First-principles data

We ran PBEsol+D3 on CdInAlO4 [R3m, rhombohedral] (+2% [11-20] uniaxial strain) (remark: doubtful: the differences between the cells may be largely numerical noise or rounding) and found that its electron effective mass is 0.21 electron masses.

When TaCrAlC [P-3m1, trigonal] (at 15 GPa) is calculated with DFT (PBEsol), the density of states within about 0.2 eV of the Fermi level is 0.383 states/eV per atom.

When Sn2NP [R-3m] is calculated with PET-OMat-S (machine-learned potential), the bulk modulus is 92 GPa.

When Th2BiPTe2 [P-4m2, tetragonal] is calculated with DFT (r2SCAN), the density is 9.171 g/cm³, the mean distance to the nearest neighbour is 3.180 Å, the lattice constant a is 4.367 Å, the lattice constant c is 9.107 Å and the mean distance from the Bi site to its 8 nearest neighbours is 3.138 Å.